triclinic C10H6N2O4S (P-1, No. 2) | HSE06 | calculated E_gap 2.45 eV
Sr3Ag2Zn2P4 (P-3m1) | HSE06 | calculated E_gap 0.08 eV
orthorhombic Cd2SnAs4 (Pnma, No. 62) | HSE06 | calculated E_gap 0.72 eV
Ca3Co(SeO3)4 (I41/a) | HSE06 | calculated E_gap 4.74 eV
tetragonal Ba2Sr2Au (P4/mmm, No. 123) | r2SCAN | calculated E_gap 0.00 eV
tetragonal Tl2CeS2Br2 (I4/mmm, No. 139) | r²SCAN+rVV10 | calculated E_gap 0.93 eV
orthorhombic Hf3NiC (Cmcm, No. 63) | r2SCAN | calculated E_gap 0.00 eV
monoclinic RbHSO4 (Pc, No. 7) | HSE06 | calculated E_gap 7.37 eV
orthorhombic Ba(H2S)(SH)2 (Pmc21, No. 26) | r²SCAN+rVV10 | calculated E_gap 4.12 eV
monoclinic SrMn4O8 (C2/m, No. 12) | HSE06 | calculated E_gap 2.52 eV
tetragonal Ba2CeScO6 (I4/m, No. 87) | HSE06 | calculated E_gap 0.00 eV
trigonal LiTlAl2Br8 (P-3, No. 147) | r²SCAN+rVV10 | calculated E_gap 4.86 eV